Calculated properties

We ran r2SCAN on a copper-for-palladium substitution (site 3 of 7) in Fe3Pd13 [Amm2] (1 of 26 replaced) and found that its N(E) within ~0.4 eV of EF is 0.720 states/eV per atom, its DOS spin polarization near EF is -47.80 % and its largest on-site spin moment is 3.579 μB.
We ran HSE06 on Ba2MgAl3Ge4 [C222] and found that its N(E) within ~0.4 eV of EF is 0.231 states/eV per atom.
We ran r2SCAN on a free-standing 2D crystal of NbMo3S4Se4 and found that its N(E) within ~0.4 eV of EF is 0.304 states/eV per atom.
We ran vdW-DF-cx on Hf3Zr3CN3 [P1] and found that its N(E) within ~0.4 eV of EF is 0.563 states/eV per atom.
When Nb3Co [Pm-3n] is calculated with mBEEF, the N(E) within ~0.4 eV of EF is 0.973 states/eV per atom.
When Ta2W3S8Se2 [P1] is calculated with LDA, the N(E) within ~0.4 eV of EF is 0.250 states/eV per atom.
When a phosphorus-for-silicon substitution (site 4 of 5) in Mo2Si5C7 [R3m] (20% P-doped) is calculated with r2SCAN, the N(E) within ~0.4 eV of EF is 0.268 states/eV per atom.
We ran EV93 on a molybdenum-for-manganese substitution in MnAu7 [C2/m] (1 of 4 replaced) and found that its N(E) within ~0.4 eV of EF is 0.345 states/eV per atom, its DOS spin polarization near EF is -4.99 %, its net magnetic moment of the simulation cell (spin only) is 14.92 μB and its largest on-site spin moment is 4.068 μB.
We ran HSE06 on TaRu3Al2 [P4/mmm] and found that its N(E) within ~0.4 eV of EF is 0.241 states/eV per atom.
We ran r2SCAN on a neutral aluminum-on-yttrium antisite in Y2Cu3Zn4Al [P-4m2] (40-atom supercell) and found that its N(E) within ~0.4 eV of EF is 0.469 states/eV per atom.
We ran HSE06 on a phosphorus-for-carbon substitution (next to 3 Hf and 3 Nb) in HfTaNb2C4 [R3m] (1 of 16 replaced) and found that its N(E) within ~0.4 eV of EF is 0.215 states/eV per atom.
We ran r2SCAN on a neutral aluminum monovacancy (next to 5 Al, 4 Co and 4 Pt) in Co2PtNi2Al5 [P4mm] (40-atom supercell) and found that its N(E) within ~0.4 eV of EF is 0.395 states/eV per atom.
When a manganese-for-nickel substitution (next to 9 Ni and 3 Si) in Ni5Si [P-62m] (1 of 30 replaced) is calculated with HSE06, the N(E) within ~0.4 eV of EF is 0.284 states/eV per atom, the DOS spin polarization near EF is -9.52 % and the largest on-site spin moment is 3.783 μB.
When a nickel-for-zinc substitution in TaZn2Al5 [C2/m] (25% Ni-doped) is calculated with LDA, the N(E) within ~0.4 eV of EF is 0.364 states/eV per atom.
When a tellurium-for-antimony substitution in FrPbSb [C2/m] (1 of 12 replaced) is calculated with r2SCAN, the N(E) within ~0.4 eV of EF is 0.167 states/eV per atom.
We ran r2SCAN on Ni6In2BiSb [P-6m2] and found that its N(E) within ~0.4 eV of EF is 0.573 states/eV per atom.
We ran HSE06 on a neutral oxygen monovacancy (3-fold site) in BaNi2Sn2O7 [I4/mmm] (24-atom supercell) (remark: not the ground state) and found that its N(E) within ~0.4 eV of EF is 0.012 states/eV per atom, its net magnetic moment of the simulation cell (spin only) is 7.999 μB and its largest on-site spin moment is 1.749 μB.
We ran PBEsol on Nb2GaN [P6_3/mmc] and found that its N(E) within ~0.4 eV of EF is 0.480 states/eV per atom.
When a neutral lanthanum monovacancy (next to 5 Ga and 2 Sn) in La4Ga3Sn [Pmm2] (32-atom supercell) is calculated with r2SCAN, the N(E) within ~0.4 eV of EF is 0.836 states/eV per atom.
When L12 Pt3Ag is calculated with rMS-RPBEl, the N(E) within ~0.4 eV of EF is 0.880 states/eV per atom.
We ran r2SCAN+SOC on Sc2SbTe [R-3m] and found that its N(E) within ~0.4 eV of EF is 0.536 states/eV per atom.
When B2 PdAl [Pm-3m] is calculated with MS0, the N(E) within ~0.4 eV of EF is 0.329 states/eV per atom.
When a neutral rhodium monovacancy (next to 8 Rh and 4 Sn) in WRh6Sn [P4/mmm] (32-atom supercell) is calculated with PBEsol, the N(E) within ~0.4 eV of EF is 0.701 states/eV per atom.
When V3W5 [Im-3m] is calculated with r2SCAN+SOC, the N(E) within ~0.4 eV of EF is 0.626 states/eV per atom.
We ran SCAN+rVV10 on a neutral S vacancy (next to 3 Ta) in TaSn3S2Se6 [P3m1] (36-atom cell) and found that its N(E) within ~0.4 eV of EF is 0.192 states/eV per atom.
We ran r2SCAN+SOC on a bismuth-for-scandium substitution in ScZr3O [Pm-3m] (1 of 8 replaced) and found that its N(E) within ~0.4 eV of EF is 0.906 states/eV per atom.
We ran optPBE-vdW on Cd substituting for In in ZnIn2 [Fm-3m] (1 in 16) (remark: doubtful) and found that its N(E) within ~0.4 eV of EF is 0.351 states/eV per atom.
When a neutral nitrogen monovacancy (site 4 of 6) in Hf3Ti2VN6 [P3m1] (48-atom supercell) is calculated with PBEsol (remark: doubtful: the cells may differ in a second way, such as a distortion that only some of them made, so their differences needn't come from the stated change), the N(E) within ~0.4 eV of EF is 0.415 states/eV per atom.
We ran PBEsol on Ca3Cu4 [R-3] and found that its N(E) within ~0.4 eV of EF is 0.474 states/eV per atom.
When a sheet of TaWS2Se2 is calculated with r2SCAN+SOC, the N(E) within ~0.4 eV of EF is 0.419 states/eV per atom.
We ran optPBE-vdW on RhCu5 [Pm] and found that its N(E) within ~0.4 eV of EF is 0.565 states/eV per atom.
We ran LDA on Ba2Mn2CoNiP4 [C222] and found that its N(E) within ~0.4 eV of EF is 0.536 states/eV per atom and its excess enthalpy over a mechanical mixture of I-4m2 BaMnCoP2 and I-4m2 BaMnNiP2 is -6.998 meV per atom.